{"compound": "VP2", "space_group": "C2/m", "method": "RPBE//rev-vdW-DF2", "remark": "not checked against measurements", "ΔHf (from solid V and black phosphorus) [eV/atom]": -0.61}
{"compound": "wurtzite AlN(0001) capacitor with short-circuited Ta(111) electrodes", "system": "8 cation planes thick, bcc Ta strained to fit the film, abrupt single-domain model", "method": "r2SCAN+rVV10", "remark": "not checked against measurements", "lower principal misfit strain in the electrode fitted to the film (+ tensile, − compressive) [%]": 1.7, "major principal strain imposed on the electrode to fit the film (positive in tension) [%]": 1.7}